Compound & System & Functional & Remark & C_Q (e²qQ/h) of ¹¹⁵In [MHz] \\
\hline
amorphous InGaZnO4 & In atom (bonded to 5 O; 2.93 Å from the defect) at interstitial H (charge -1; as a hydroxyl; nearest metals Ga at 2.4 Å, In at 2.5 Å, In at 2.7 Å, In at 2.9 Å and In at 3.1 Å) & LAK on r2SCAN geometries & such values missed their lab check, which had only other elements; a learned potential made the glass; metals trap two of the electrons, and in HSE06 such forms are almost never as stable as charge +1; includes a lasting rearrangement of the glass; the sign means little, as η is near 1 & -134 \\
In-Ga-O in the amorphous phase (In:Ga at. ratio 1:1) & In atom (bonded to 5 O; 3.34 Å from the defect) at interstitial H (charge -1; as a hydroxyl; nearest metals In at 2.7 Å, In at 2.7 Å, Ga at 2.9 Å, In at 3.0 Å and In at 3.0 Å) & HSE06 on r2SCAN geometries & such values missed their lab check, which had only other elements; a learned potential made the glass; metals trap two of the electrons, and in HSE06 such forms are almost never as stable as charge +1 & 145 \\